Compound, Method, Result
the gas-phase protolysis NbH3Cp2 + HI → NbH3CpI + CpH, ωB97X-D3(BJ), distance between the Nb and C atoms of the reacting bond in the first reactant 2.37 Å; MBO of the reacting Nb–C bond in reactant 1 2.02; Hirshfeld stockholder charge of the first reactant's niobium atom 0.41 e; length of the reacting H–I bond in the second reactant 1.61 Å; second-reactant Mayer bond order for the H–I bond that undergoes reaction 0.99
bimolecular gas-phase exchange Nb(CH₃)₃Cl₂ + Zn(C₂H₅)₂ → Nb(C₂H₅)(CH₃)₃Cl + Zn(C₂H₅)Cl, ωB97X-D3(BJ), "Nb-C distance (new bond, first product) 2.14 Å; Mayer bond order (MBO) of the newly formed Nb–C bond in the first product 1.07; q_Hirshfeld(Nb) in product 1 0.78 e; r_Zn–Cl (new bond in product 2) 2.11 Å; Zn-Cl Mayer BO (bond formed, product 2) 1.02; charge on the zinc centre in the second product by Hirshfeld partitioning 0.50 e"